| Formula | System | Theory | Remark | Result |
|---|---|---|---|---|
| the gas-phase protolysis Ti(OH)3F + H2O → Ti(OH)4 + HF | - | ωB97X-D3(BJ) | - | change in entropy from reactants to products at 298 K and 1 bar -6.9 J/(mol K); zero-point energy difference (products minus reactants) -3.6 kJ mol⁻¹ |
| gas-phase abstraction by OH from the copper amidinate Cu(iPr-amd), yielding Cu(CH3CH(CH3)NC(CH2)NCH(CH3)CH3) and H2O | iPr-amd: N,N'-diisopropylacetamidinate | ωB97X-D3(BJ) | - | change in entropy from reactants to products at 298 K and 1 bar 5.6 J/(mol K) |
| vapor-phase conversion of WF6 to W(CH3C(O)O)F5 by protonolysis with CH3C(O)OH (byproduct HF) | - | ωB97X-D3(BJ) | - | change in entropy from reactants to products at 298 K and 1 bar -3.7 J/(mol K); zero-point energy difference (products minus reactants) -9.3 kJ mol⁻¹ |
| gas-phase ligand exchange Ta((CH3)3CN)(N(CH3)2)3 + SiH2Cl2 → Ta((CH3)3CN)(N(CH3)2)2Cl + SiH2ClN(CH3)2 | - | ωB97X-D3(BJ) | - | change in entropy from reactants to products at 298 K and 1 bar 14.0 J/(mol K); zero-point energy difference (products minus reactants) 4.0 kJ mol⁻¹ |
| Hf(CH3O)4 + HBr → Hf(CH3O)3Br + CH3OH (gas-phase protonolysis) | - | ωB97X-D3(BJ) | - | change in entropy from reactants to products at 298 K and 1 bar 14.2 J/(mol K); zero-point energy difference (products minus reactants) 13.9 kJ mol⁻¹ |
| the gas-phase protolysis RhH2F4 + H2 → RhH3F3 + HF | - | ωB97X-D3(BJ) | a species has a lower, rearranged form; a species is a high-lying quartet, not what would really form | change in entropy from reactants to products at 298 K and 1 bar 28.6 J/(mol K); zero-point energy difference (products minus reactants) 17.9 kJ mol⁻¹ |
| the gas-phase protolysis Al(CH3O)2Cl + CH3OH → Al(CH3O)3 + HCl | - | ωB97X-D3(BJ) | - | change in entropy from reactants to products at 298 K and 1 bar -18.0 J/(mol K); zero-point energy difference (products minus reactants) -10.7 kJ mol⁻¹ |
| Nb(N(CH3)2)5 + H2O2 → Nb(N(CH3)2)4(OOH) + HN(CH3)2 (gas phase) | - | ωB97X-D3(BJ) | - | change in entropy from reactants to products at 298 K and 1 bar 20.7 J/(mol K); zero-point energy difference (products minus reactants) 3.1 kJ mol⁻¹ |
| gas-phase ligand exchange TaH3Cp2 + Zn(C2H5)2 → TaH2(C2H5)Cp2 + ZnH(C2H5) | - | ωB97X-D3(BJ) | - | change in entropy from reactants to products at 298 K and 1 bar -20.5 J/(mol K); zero-point energy difference (products minus reactants) 1.2 kJ mol⁻¹ |
| gas-phase abstraction from BCl3 by GeH3 to form BCl2 and GeH3Cl | - | ωB97X-D3(BJ) | - | change in entropy from reactants to products at 298 K and 1 bar 14.8 J/(mol K); zero-point energy difference (products minus reactants) 3.4 kJ mol⁻¹ |
| the gas-phase reaction Si(CH3)2(N(CH3)2)2 + Si(OH)3(Si(OH)3) → Si(CH3)2(N(CH3)2)(Si(OH)3) + Si(OH)3(N(CH3)2) | second reactant: a molecular model of an oxygen vacancy, which is an Si-Si bond; surface modeled: silica | ωB97X-D3(BJ) | - | change in entropy from reactants to products at 298 K and 1 bar 10.8 J/(mol K); zero-point energy difference (products minus reactants) 1.1 kJ mol⁻¹ |